Compound; Symmetry; Case; Theory; Result
C2 Co3 O10 Se2; C2/m; -; r2SCAN+U; calculated minimum direct energy gap 2.73 eV
O1 V1; Pmmn; -; G0W0 from HSE06; "smallest same-spin direct gap from G0W0 on top of HSE06 3.71 eV; CBM exchange splitting (G0W0, HSE06 starting point) 0.00 eV; E_g (G0W0/HSE06) 3.29 eV; exchange splitting of the valence band maximum from G0W0 on top of HSE06 0.00 eV"
Ge2 La1 Mn2; I4/mmm; -; r2SCAN meta-GGA; "crystal density 6.63 g/cm^3; decomposition energy (negative if stable) -131 meV per atom; Fermi-level density of states 0.42 per eV per atom"
Al2 S2 Se2 Zn1; Imma; (121) face; r2SCAN meta-GGA; surface formation energy 0.54 J m⁻²
Al1 Co1 Sc1; Amm2; -; r2SCAN meta-GGA; "crystal density 4.66 g/cm^3; decomposition energy (negative if stable) 30 meV per atom; cohesive energy E_c 4.55 eV/atom; Fermi-level density of states 0.63 per eV per atom"
O4 Ti1 V2; Fd-3m; -; HSE06 hybrid DFT; "calculated minimum direct energy gap 2.26 eV; crystal density 4.64 g/cm^3; decomposition energy (negative if stable) -10 meV per atom"
kyawthuite (BiSbO4); C2/c; -; AFQMC on cohesion (with the RPA's size correction); "E_coh (AFQMC) 4.23 eV/atom; fraction of the cohesive energy due to electron correlation 58.9 %"
Co4GaSn3; R3; -; r2SCAN+DMFT at 600 K with a fixed double counting, paramagnetic; "DMFT gap in the paramagnetic phase 0.0 eV; largest equal-time local moment ⟨m_z²⟩^(1/2) from dynamical mean-field theory (DMFT) 1.39 μ_B; DMFT long-time local moment along one axis in the paramagnetic state, maximum over sites 0.32 μ_B"
Cd1 Mg1 Se2; Pmn2_1; -; HSE06 hybrid DFT; calculated E_gap 2.38 eV
In2GeBi2; P-1; -; r2SCAN+rVV10; volume 28.2 Å3/atom
Ga2 Mg1 S4; I-4; temperature: 1000, phases: crystal; r2SCAN+rVV10; volume of the crystal at 1000 K from ab initio molecular dynamics 22.46 Å3/atom
Bi2O5; C2/c; -; r2SCAN meta-GGA; volume 13.5 Å3/atom
Na4 O8 Pt3; R-3m; -; HSE06 hybrid DFT; "calculated minimum direct energy gap 2.85 eV; calculated band gap with SOC 2.92 eV"
Co3 Sn2 Ti2; R3m; -; r2SCAN meta-GGA; "modulus of rigidity (G) 73 GPa; modulus of elasticity in tension 188 GPa"
Ni1 P1 Sc1; Pnma; -; r2SCAN meta-GGA; volume 13.8 Å3/atom
Cu3 In1; P6_3/mmc; (0001) face; r2SCAN meta-GGA; workfunction 4.63 eV